Calculated properties

| formula | case | method | remark | common logarithm of the reaction probability per surface collision from the gas phase at 300 °C, layer blocking not included |
|---|---|---|---|---|
| loss of one H atom from adsorbed CH3CH2I to the Ru(0001) surface, leaving CH3CHI* and H*, at an iodine precoverage of 4.9 atoms per nm² | 1.02 nm² cell | harmonic transition-state theory on optB88-vdW//rev-vdW-DF2 | the same calculation in rev-vdW-DF2 missed its lab check on clean surfaces' barriers; any barrier to entering the layer is left out | -6.9 |
| the reaction H2* → 2 H* on Ir(211) precovered with 2.2 hfac per nm² | 1.82 nm² cell, hfac: hexafluoroacetylacetonate | harmonic transition-state theory on RPBE//rev-vdW-DF2 | any barrier to entering the layer is left out; the saddle is mainly another motion than the bond's breaking | -3.3 |
| reaction MoO2(acac)2* → MoO2(acac)* + acac* on Mo(321) precovered with 9.0 NH per nm² | 1.67 nm² cell, acac: acetylacetonate | harmonic transition-state theory on rev-vdW-DF2 | this method missed its lab check on clean surfaces' barriers; the barrier may be far too high, as the path may not begin at the reactant's lowest pose; the surface itself rearranges; the layer rearranges into a higher form than its reference, and a lower one may exist; the search may have missed a lower arrangement of the layer; any barrier to entering the layer is left out; only an estimate, as no saddle converged; may be too fast, as any rise to the separated fragments isn't counted | 0.0 |
| H2O* → OH* + H* on Rh(211) at a MeCp precoverage of 1.7 nm⁻² | 1.78 nm² cell | harmonic transition-state theory on r²SCAN+rVV10//rev-vdW-DF2 | the same calculation in rev-vdW-DF2 missed its lab check on clean surfaces' barriers; the layer has a lower arrangement that the search missed; counts from the reactant's rearranged layer; any barrier to entering the layer is left out; the slab's lower magnetic state isn't used | -1.5 |